Computed values

According to RPA@r²SCAN, AlGa3C2O2 [Fmm2] has an Al2CO–Ga2CO mixing energy (P-4m2 endmembers as reference) of -7.065 meV/atom.